formula  space group  theory  density [g/cm³]  energy above competing phases [meV/atom]  cohesive energy [eV/atom]
calcite-type InBO3  R-3c  DFT-r2SCAN  5.49  -90  5.71